Calculated properties

zinc-blende SiGe [F-43m, No. 216], (110) surface plane, H-capped slab of thickness 9.8 Å / PET-OMAD-S (machine-learned potential) / γ (relative to bulk and molecular H<sub>2</sub>) 0.228 J/m²
R8 Ge, (11-20) surface plane, H-capped slab of thickness 17.5 Å / PET-OMAD-S (machine-learned potential) / γ (relative to bulk and molecular H<sub>2</sub>) 0.444 J/m²
orthorhombic SiSn [Imm2, No. 44], (100) surface plane, H-capped slab of thickness 8.4 Å / DFT-LDA (remark: doubtful: it includes the strain energy of another functional's geometry) / γ (relative to bulk and molecular H<sub>2</sub>) 0.057 J/m²
zinc-blende SnGe, (110) surface plane, H-capped slab of thickness 4.4 Å / RPBE (remark: doubtful: it includes the strain energy of another functional's geometry) / γ (relative to bulk and molecular H<sub>2</sub>) 0.287 J/m²
2H-SiC [P63mc], (10-10) surface, 5.4 Å film, hydrogen-capped / PET-MAD-S 1.6 (machine-learned potential) / γ (relative to bulk and molecular H<sub>2</sub>) 0.093 J/m²
R8 Si, (11-20) surface plane, H-capped slab of thickness 16.4 Å / DFT-LDA (remark: doubtful: it includes the strain energy of another functional's geometry) / γ (relative to bulk and molecular H<sub>2</sub>) 0.051 J/m²
monoclinic Sn<sub>2</sub>GeSi [C2/m, No. 12], (110) surface plane, H-capped slab of thickness 18.3 Å / PET-OMAD-S (machine-learned potential) / γ (relative to bulk and molecular H<sub>2</sub>) 0.445 J/m²
alpha-Sn [Fd-3m], (110) surface, 11.8 Å film, hydrogen-capped / r2SCAN meta-GGA / γ (relative to bulk and molecular H<sub>2</sub>) 0.496 J/m²